DFT results

1. RbCuNiF6 (F-43m): r²SCAN+U largest site-resolved magnetic moment 1.63 μB, spontaneous magnetization 0.00 T
2. orthorhombic Mn7Rh3 (Cmmm, no. 65): r²SCAN total magnetic moment per atom 0.00 Bohr magnetons per atom
3. cubic BaPa2O6 (Fm-3m, no. 225): the learned potential PET-MAD, at its own relaxed structure and not DFT's V0 (MLIP-relaxed structure) 17.92 Å^3/atom, formation energy ΔEf with structures relaxed and evaluated by a machine-learned interatomic potential -3.790 eV atom⁻¹, ΔE_MLIP vs. competing phases (all phases MLIP-relaxed) 48 meV per atom
4. monoclinic Rb3TaMn2As4 (Cm, no. 8): r²SCAN+rVV10 ΔE vs. competing phases 93 meV per atom